Simulation summary

SrAgO2 in P4/mmm, tetragonal | DFT-r2SCAN | lattice parameter a 4.202 Å | c lattice constant 3.367 Å | ρ 6.355 g/cc | ⟨d_NN⟩ 2.249 Å
InLiO2 in P63/mmc, hexagonal | DFT (LDA) (remark: doubtful) | hole eff. mass (directional harmonic avg.) 1.710 m0